{"formula": "monoclinic HfO2", "sg": "P21/c", "case": "In on Hf's site next to Lu on Hf's site, charge -1, spin 1/2, about C1 symmetry, nucleus: Lu with 7 O at 2.15 to 2.30 Å, part of the defect, 2.23 Å from the atom with the most spin", "xc": "hybrid DFT (HSE06)", "remark": "this charge is never the stable one", "net spin on the atom (in its Voronoi cell) [electrons]": -0.002, "net s spin on the atom (in its PAW sphere) [electrons]": -0.001, "net p spin on the atom (in its PAW sphere) [electrons]": -0.001, "net d spin on the atom (in its PAW sphere) [electrons]": -0.006, "net f spin on the atom (in its PAW sphere) [electrons]": 0.004}
{"formula": "zircon-type ZrSiO4", "case": "complex formed by a fluorine atom occupying an oxygen lattice site and a lanthanum atom occupying a zirconium lattice site, charge +1, spin 1/2, about C1 symmetry, nucleus: Zr with 8 O at 2.05 to 2.31 Å, 2.11 Å from the atom with the most spin", "xc": "hybrid DFT (HSE06)", "remark": "the defect's images may have set the spin's place", "quadrupole coupling eQVzz/h of ⁹¹Zr [MHz]": -25.6, "field-gradient asymmetry η": 0.69, "net spin on the atom (in its Voronoi cell) [electrons]": -0.014, "net s spin on the atom (in its PAW sphere) [electrons]": -0.003, "net p spin on the atom (in its PAW sphere) [electrons]": -0.001, "net d spin on the atom (in its PAW sphere) [electrons]": -0.010}
{"formula": "4H-SiC (P63mc) with Ti on 6.25% of the C sites (3.0×10²¹ cm⁻³)", "case": "periodic array of neutral dopants, site beside 4 Si (quasi-cubic), at the undoped r2SCAN lattice, site symmetry m, no spin-orbit coupling", "xc": "TASK on r²SCAN geometries", "remark": "not checked against measurements; the structure may be peculiar to so small a cell", "computed mean energy of the second-lowest impurity band in the gap (above the valence band edge) [eV]": 1.79, "computed bottom of the second-lowest impurity band in the gap (above the valence band edge) [eV]": 1.66, "computed top of the second-lowest impurity band in the gap (above the valence band edge) [eV]": 2.06, "filling of the second-lowest impurity band in the gap [%]": 100, "share on Ti of the second-lowest impurity band in the gap [%]": 46, "share on Ti's neighbors of the second-lowest impurity band in the gap [%]": 25}
{"formula": "fully dehydroxylated α-quartz SiO2(0001) (siloxane-terminated)", "case": "band of the symmetric C-H stretch of CH3 bonded to Si (3 modes per cell) at the reacting site after the step SiMe3(NMe2) → SiMe3* + NMe2*, A_cell = 1.4 nm²", "xc": "DFT-PBEsol", "remark": "such values missed their lab check in r2SCAN+rVV10; the product may have lower forms", "harmonic wavenumber (intensity-weighted mean) [cm-1]": 2953}
{"formula": "amorphous InGaZnO_x (In/Ga/Zn molar ratio 2/1/3)", "case": "O atom (bonded to 4 Zn; 3.42 Å from the defect) at an O vacancy (charge +2; the missing O was bonded to 2 In and 2 Zn; nearest metals In at 2.3 Å, In at 2.6 Å, Zn at 2.7 Å, Zn at 3.0 Å and Zn at 3.1 Å)", "xc": "DFT (r2SCAN)", "remark": "not checked against measurements; a learned potential made the glass; without the cell's charged background, about 0.2 eV higher per unit of positive charge; with the core hole its sign may differ", "initial-state O 1s binding-energy shift (relative to its element's mean in the defect-free film) [eV]": 0.74, "initial-state O 1s binding-energy shift (relative to the same atom without the defect) [eV]": 0.39}
{"formula": "wurtzite aluminum nitride", "case": "complex formed by a carbon atom occupying a nitrogen lattice site and a gallium atom occupying an aluminum lattice site, charge 0, spin 1/2, about C1 symmetry, nucleus: N with 4 Al at 1.89 to 1.91 Å, 3.02 Å from the atom with the most spin", "xc": "r²SCAN on HSE06 geometries", "quadrupole coupling eQVzz/h of ¹⁴N [MHz]": -0.16, "net spin on the atom (in its Voronoi cell) [electrons]": 0.042}
{"formula": "hydroxylated (0001) surface of α-Al2O3 with OH coverages of 5.1 nm⁻² (terminal) and 5.1 nm⁻² (bridging)", "case": "surface O atom (bonded to 3 Al; accepting an H bond from O; 2.4 Å below the adsorbate-free surface's top heavy atom) beside intact adsorbed pyridine, adsorbed at an areal density of 0.73/nm²", "xc": "HSE06 ΔSCF on r²SCAN+rVV10 geometries", "remark": "a bond of the surface opens", "core-level O 1s binding energy (from the vacuum level of the adsorbate-free surface, calibrated to one measured line) [eV]": 536.43, "core-level O 1s binding-energy shift (relative to the substrate's own line) [eV]": -0.06}
{"formula": "h-boron nitride", "sg": "No. 194", "case": "complex formed by an oxygen atom occupying a nitrogen lattice site and a silicon atom occupying a boron lattice site, at the measured lattice, charge -1, spin 1/2, about C1 symmetry, nucleus: Si with 2 N at 1.76 to 1.78 Å, part of the defect and with the most spin", "xc": "r²SCAN on HSE06 geometries", "remark": "this charge is never the stable one; the isotropic part lacks core polarization", "isotropic ²⁹Si hyperfine coupling a [MHz]": -262, "axial ²⁹Si hyperfine coupling b (A∥ = a + 2b) [MHz]": -68.4}
{"formula": "homogeneous gas reaction in which Pt(CH3)2 oxidatively adds H2S to afford PtH(CH3)2(SH)", "xc": "transition-state theory with Eckart tunneling on PBE0-D3(BJ)//ωB97X-D3(BJ)", "remark": "the same calculation in ωB97M-V missed its lab check on rates; overstated, as the saddle lies below the reactants; may be far slower at low pressure", "log10 of the rate constant in cm³ molecule⁻¹ s⁻¹ (100 °C, high-pressure limit)": -9.4, "log10 of the rate constant in cm³ molecule⁻¹ s⁻¹ (200 °C, high-pressure limit)": -9.4, "log10 of the rate constant in cm³ molecule⁻¹ s⁻¹ (300 °C, high-pressure limit)": -9.5, "log10 of the rate constant in cm³ molecule⁻¹ s⁻¹ (400 °C, high-pressure limit)": -9.8}
{"formula": "diamond cubic silicon", "case": "complex formed by substitutional gold and a lithium interstitial defect, charge -1, Cs but nearly C3v symmetry, atom: the defect's Li, with 1 Au and 9 Si as neighbours", "xc": "DFT (r2SCAN)", "on-site force constant (stiffest axis, with all other atoms held) [eV/Å²]": 5.35, "on-site force constant (middle axis, with all other atoms held) [eV/Å²]": 3.86, "on-site force constant (softest axis, with all other atoms held) [eV/Å²]": 3.78}
{"formula": "HfO2 in the orthorhombic Pbcn structure with 6.25% Ba and 6.25% W substitution on the cation sublattice", "case": "zero stress, one Hf28Ba2W2O64 special quasirandom structure (SQS)", "xc": "DFT (r2SCAN)", "remark": "not checked against measurements", "energy relative to the polar Pca21 phase [meV per formula unit]": -25.4}
{"formula": "amorphous InGaZnO_x (In/Ga/Zn molar ratio 1/4/1)", "case": "Ga atom (neighbours O at 1.80, 1.83 and 1.93 Å; H at 1.62 Å; nearest metal Ga at 3.08 Å; 1.62 Å from the defect) at an O vacancy holding one H (charge +1; as H on metal; the missing O was bonded to 1 In, 2 Ga and 1 Zn; nearest metals Ga at 1.8 Å, Zn at 2.1 Å, Ga at 2.3 Å, In at 2.4 Å and Ga at 3.5 Å)", "xc": "HSE06 on r²SCAN geometries", "remark": "such values missed their lab check; a learned potential made the glass", "quadrupole coupling C_Q of ⁷¹Ga [MHz]": 18.9, "field-gradient asymmetry η": 0.71}